Calculated properties

Within DFT (r2SCAN), a (100) slab of tetragonal YMn₂GeSi [I4mm, No. 107] (7.7 Å thick layer) (remark: doubtful: it includes the strain energy of another functional's geometry) is found to have an E_surf of 1.84 J m⁻². A (100) slab of orthorhombic calcium peroxide [Pna2₁, No. 33] (3.5 Å thick layer) was studied in PBEsol+D3(BJ), where its E_vac − E_VBM equals 4.83 eV. A substitutional Sb impurity at the S site (site 1 of 3) in orthorhombic Ba₂HgS₃ [Pnma, No. 62] (1/24 substitution) was studied in r²SCAN+rVV10, where its cell spin magnetic moment equals 1 μB and its max. atomic spin moment ms equals 0.359 μB. Within DFT (r2SCAN), orthorhombic Ba₃SrV₂O₈ [Amm2, No. 38] is found to have a mean density of states in a window of roughly ±0.4 eV centred on EF of 0.272 states/eV per atom, a near-EF spin polarization of 97.65 %, a max. atomic spin moment ms of 1.081 μB and a ΔH_mix relative to Sr₂VO₄ (I4/mmm) and Ba₂VO₄ (I4/mmm) of 16.69 meV per atom. Within DFT (PBEsol), a neutral missing In atom in trigonal La₃RhPt₂In₃ [P31m, No. 157] (relative to the pure elements, supercell of 27 atoms) is found to have a defect formation enthalpy ΔHf of 2.06 eV. Within PBEsol+DMFT, CsCl-type TiCo is found to have a largest local d moment surviving at long times in the paramagnet of 0.493 μB and a largest instantaneous d-electron local moment of 1.626 μB. Within hybrid DFT (HSE06), a (010) slab of orthorhombic Cd₂HgSeTe₂ [Cmc2₁, No. 36] (7.8 Å thick layer) is found to have an E_vac − E_VBM of 5.80 eV. Within PET-OMat-S (machine-learned potential), hexagonal HfTe [P6̄m2, No. 187] is found to have a mean atomic volume of 23.6 Å³/atom. Within DFT-LDA, monoclinic Li₂AgVS₃Se [Cm, No. 8] (remark: doubtful) is found to have a directionally averaged hole effective mass (harmonic mean) of 1.253 m₀. Within DFT (r2SCAN), a substitutional Bi impurity at the Se site (site 3 of 3) in rhombohedral Pb₄SnS₂Se₃ [R3m, No. 160] (1/12 substitution) is found to have an energy of substitution of 2.06 eV. Within DFT (r2SCAN), Mg3ZnC4N8 [C2] is found to have a mean atomic volume of 13.6 Å³/atom. A (100) slab of tetragonal Rh₃Al [I4/mmm, No. 139] (3.8 Å thick layer) was studied in DFT (r2SCAN), where its mean NN distance equals 2.552 Å, its z_max − z_min of the slab's atomic positions equals 1.903 Å and its minimum nearest-neighbour distance equals 2.551 Å.